Computed values

formula; symmetry; case; functional; remark; result
ScSi2TaO8; I-4; Zr_Sc defect, 1 in every 4 substituted; DFT (r2SCAN); -; "M_tot per cell 1 μ_B; maximum site-projected spin moment 0.138 μ_B"
Hf2S2SeTe; Pm; Nb substituting for Hf (next to 2 S, 2 Se and 2 Te), 1 in 8; r2SCAN+D3(BJ); doubtful: the moment doesn't fit the electron count, so bands are partly filled on this k-mesh; "M_tot per cell 1.224 μ_B; maximum site-projected spin moment 0.711 μ_B"
Hf3GeO8; I-42m; In_Hf defect (8-fold site), 1 in every 12 substituted; DFT (r2SCAN); -; "M_tot per cell 0.941 μ_B; maximum site-projected spin moment 0.075 μ_B"
HfSn4S3Se7; P3m1; Fe_Sn defect (site 3 of 4), 1 in every 12 substituted; DFT (PBEsol); -; "M_tot per cell 1.91 μ_B; maximum site-projected spin moment 1.994 μ_B"
MgV2Cl6; C2/m; neutral Va_Cl defect (next to 2 Mg and 1 V), supercell of 27 atoms; r2SCAN+D3(BJ); not the ground state; "M_tot per cell 19 μ_B; maximum site-projected spin moment 2.826 μ_B"
γ′-Ni3Al; -; Nb_Al defect, 1 in every 8 substituted; hybrid DFT (HSE06); doubtful; M_tot per cell 5.014 μ_B
GdInO3; P63cm; Hf_Gd defect (site 2 of 2), 1 in every 6 substituted; hybrid DFT (HSE06); doubtful; "M_tot per cell 35 μ_B; maximum site-projected spin moment 6.844 μ_B"
MgBeSi2P4; I-4; In substituting for Si (site 1 of 2), 1 in 10; DD-r2SCANH; doubtful; "M_tot per cell 0.500 μ_B; maximum site-projected spin moment 0.040 μ_B"
Ca4PdO6; R-3c; N substituting for O, 1 in 24; DFT (PBEsol); -; "M_tot per cell 1 μ_B; maximum site-projected spin moment 0.562 μ_B"
CrRu2Zn; P4/mmm; Mg_Zn defect, 12.5% Mg doping; DFT (PBEsol); doubtful; M_tot per cell 2.756 μ_B
Cs2ZrO3; Cmcm; neutral Vac_Zr defect, supercell of 36 atoms; DFT (PBEsol); -; "M_tot per cell 4 μ_B; maximum site-projected spin moment 1.136 μ_B"
LaO2; Immm; Zr substituting for La, 1 in 10; DFT-LDA; -; "M_tot per cell 1 μ_B; maximum site-projected spin moment 0.340 μ_B"
CdZn3Se4; Amm2; Sb substituting for Se (next to 2 Cd and 2 Zn), 1 in 16; DFT (PBEsol); doubtful: the moment doesn't fit the electron count, so bands are partly filled on this k-mesh; "M_tot per cell 0.852 μ_B; maximum site-projected spin moment 0.186 μ_B"
hexagonal perovskite Ba3CaRu2O9; -; Cl_O defect (next to 1 Ru), 1 in every 18 substituted; TASK; "not the ground state; doubtful: the moment doesn't fit the electron count, so bands are partly filled on this k-mesh"; "M_tot per cell 7.333 μ_B; maximum site-projected spin moment 1.532 μ_B"
RbK4CuO2Se; P4/mmm; neutral Vac_Rb defect, supercell of 36 atoms; TASK; -; "M_tot per cell 0.999 μ_B; maximum site-projected spin moment 0.139 μ_B"
CaHfGeO5; C2/c; N_O defect (site 1 of 3), 1 in every 20 substituted; DFT (r2SCAN); -; "M_tot per cell 1 μ_B; maximum site-projected spin moment 0.710 μ_B"